Simulation summary

| Formula | Symmetry | Case | Theory | Remark | Result |
|---|---|---|---|---|---|
| PbCs2Cl2Br2 (100) | I4/mmm | 5.6 Å thick film | r²SCAN | - | CBM depth below vacuum 1.77 eV |
| Ga4Pt3RuY2 | P-4m2 | - | PBEsol | - | DOS within ~0.4 eV of E_F 0.518 states/eV per atom |
| Pb2SnCd3Na3K3S12 | C2 | - | r²SCAN | - | D_calc 3.660 g cm⁻³; ⟨d_NN⟩ 2.605 angstrom; cell length a 22.29 angstrom; b-axis length 8.761 angstrom; unit cell dimension c 7.056 angstrom; ∠(a, c) of the conventional cell 108.4 deg |
| Zn2HgPbTe4 | Pmm2 | neutral vacant zinc site, 32-atom supercell, referenced to the pure elements | HSE06 | doubtful: it includes the strain energy of another functional's geometry | E_form 1.86 eV |
| MoZnInF6 | P312 | (11-20) surface, 11.0 Å film | r²SCAN | - | calculated band-gap energy 1.69 eV |
| Sc3O | R-3c | - | LDA | doubtful: it includes the strain energy of another functional's geometry | ΔE_f -1.67 eV atom⁻¹ |
| Ga4P2AsSb | P2221 | tin-for-arsenic substitution, substitution level 1/4 | TM | doubtful: it includes the strain energy of another functional's geometry | ΔE_sub 1.70 eV |
| Ni3B (100) | Cmcm | 4.1 Å thick film | r²SCAN | - | E_surf 2.82 J m-2 |